Simulation summary

At the AM05 level, the (001) facet of Hf₃C₂N (I4/mmm, tetragonal) (20.6 Å film) shows a surface energy of 2.0 J/m^2.
At the PBEsol level, the (112̄0) facet of CoPdNi (P3m1, trigonal) (6.5 Å film) shows a surface energy of 2.2 J/m^2.
At the PBE level, the (100) facet of NbAs₂ (C2/m, monoclinic) (12.3 Å film) shows a surface energy of 1.4 J/m^2.
According to SevenNet-l3i5 (machine-learned potential), the (110) surface of AgCdIn (Fmmm) (7.0 Å film) has a surface energy of 0.5 J/m^2.
At the PBE level, the (112̄0) facet of YAlInN₃ (P3m1, trigonal) (6.5 Å film) (remark: doubtful: it includes the strain energy of another functional's geometry) shows a surface energy of 1.6 J/m^2.
At the AM05 level, the (100) facet of Y₂Ni₂Al (Immm, orthorhombic) (6.2 Å film) shows a surface energy of 1.7 J/m^2.
According to PET-OMAD-S (machine-learned potential), the (110) facet of Cs₂SiF₆ (Fm3̄m, cubic) (12.5 Å film) has a surface energy of 0.1 J/m^2.
At the PBEsol level, the (100) facet of HfNi₂Si₂ (I4/mmm, tetragonal) (3.7 Å film) shows a surface energy of 2.3 J/m^2.
At the PBEsol level, the (100) facet of HgZn₂S₂Se (Imm2, orthorhombic) (5.9 Å film) shows a surface energy of 0.4 J/m^2.
According to MACE-MPA-0 (machine-learned potential), the (100) facet of ordered Sn₀.₅Si₀.₅O₂ (P2₁, monoclinic) (9.3 Å film) has a surface energy of 0.3 J/m^2.
At the CHGNet 0.3.0 (machine-learned potential) level, the (100) surface of rutile VO2 (P42/mnm) (6.8 Å film) shows a surface energy of 0.5 J/m^2.
At the PBEsol level, the (100) surface of TiPtSi2 (Pmn21) (4.0 Å film) shows a surface energy of 1.4 J/m^2.